DFT results

| Formula | Space group | Functional | Remark | Energy of formation [eV per atom] |
|---|---|---|---|---|
| ordered Sn₁.₅Ge₃.₅Pb | Cm | DFT (PBEsol) | - | 0.2 |
| CuCdAlSe₃ (copper cadmium aluminum selenide) | Cm | RPA@r²SCAN | - | -0.8 |
| LiCuAl₂Se₂S₂ | C2 | DFT (r2SCAN) | - | -1.1 |
| Cs₂BaIrO₄ (cesium barium iridium oxide) | I4̄m2 | hybrid DFT (HSE06) | not the ground state | -1.5 |
| Sr₂CuSb₂O₈ | C2/m | optB88-vdW | - | -1.8 |
| La₃CP | Cmcm | DFT (r2SCAN) | - | -0.8 |
| Y-Ru-Sn compound Y₃Ru₂Sn | P4/mmm | PET-OMat-S (machine-learned potential) | - | -0.5 |
| SnCdSSe | Pm | rev-vdW-DF2 | - | -0.5 |
| In5NAs2Sb2 | R3m | DFT (PBEsol) | - | 0.1 |
| PdMoO₄ (palladium molybdenum oxide) | P2/c | DFT-LDA | doubtful: it includes the strain energy of another functional's geometry | -1.6 |
| KLuTe2 | P63/mmc | r²SCAN+SOC | - | -1.6 |
| NbMo₂C₂ (niobium molybdenum carbide) | R3̄m | DFT (r2SCAN) | - | -0.3 |
| TaCoSi (tantalum cobalt silicide) | F4̄3m | DFT (r2SCAN) | - | -0.6 |
| V2Pd3 | I4/mmm | DFT (r2SCAN) | - | -0.2 |
| MgCdSn₂Sb₄ (magnesium cadmium tin antimonide) | I4̄ | hybrid DFT (HSE06) | - | -0.2 |
| Na₂InGaSe₄ (sodium indium gallium selenide) | Amm2 | hybrid DFT (HSE06) | - | -0.9 |